compound & space group & case & method & remark & result \\
\hline
isolated Pd adatom at the A step of stepped Co(0001) (square microfacet) & - & - & transition-state theory on r2SCAN+rVV10 with RPBE's prefactor & this method missed its lab check on barriers & hopping rate per path along the step edge, at its foot, at 25 °C 420000 s⁻¹; hopping rate per path along the step edge, at its foot, at 100 °C 9.9e+06 s⁻¹; hopping rate per path along the step edge, at its foot, at 250 °C 3.6e+08 s⁻¹; hopping rate per path along the step edge, at its foot, at 400 °C 2.6e+09 s⁻¹ \\
gas-phase abstraction Co(EtCp)2 + H → Co(cyclo[C(CH2CH2)CHCHCHCH])(EtCp) + H2 & - & - & transition-state theory with Eckart tunneling on PW6B95-D3(BJ)//ωB97X-D3(BJ) & not checked against measurements & log₁₀[k$_∞$(100 °C)/(cm³ molec⁻¹ s⁻¹)] -14.9; log₁₀[k$_∞$(200 °C)/(cm³ molec⁻¹ s⁻¹)] -14.1; log₁₀[k$_∞$(300 °C)/(cm³ molec⁻¹ s⁻¹)] -13.4; log₁₀[k$_∞$(400 °C)/(cm³ molec⁻¹ s⁻¹)] -13.0 \\
MgO & Fm-3m & B on Mg's site next to Ti on Mg's site, charge +1, C1 symmetry, local vibrational mode: the highest of 4, mainly a stretch of O-B & r²SCAN & its lab check passed, but had no case like this & harmonic frequency ω 1178 1/cm; harmonic local-mode frequency with boron-10 substituted for the defect's boron-11 atom 1221 1/cm; harmonic wavenumber after ¹⁶O → ¹⁸O isotopic substitution of one oxygen atom 1.39 Å from the defect's boron 1167 1/cm \\
reaction of ZrF$_4$(g) with 4 SiHCl$_3$(g) and 4 H$_2$(g) to give ZrSi$_2$(s), 2 SiF$_2$(g) and 12 HCl(g) & - & - & RPBE//rev-vdW-DF2 & this method missed its lab check, putting depositions too far uphill & ZPE-uncorrected reaction energy (electronic energies only) 11.36 eV; reaction free energy at 200 °C with each gas at 1 bar 7.79 eV; reaction free energy at 300 °C with each gas at 1 bar 7.08 eV; reaction free energy at 400 °C with each gas at 1 bar 6.37 eV \\